Computed values

* GaAl$_{2}$P$_{3}$ (P3m1, trigonal), substitutional Si impurity at the Ga site, 1 in 4: DFT (PBEsol) lattice parameter a 3.861 Å, c-axis lattice parameter 9.355 Å, ⟨d⟩ from the doped site to its 4 NNs 2.289 Å, relative change in volume per atom -1.063 %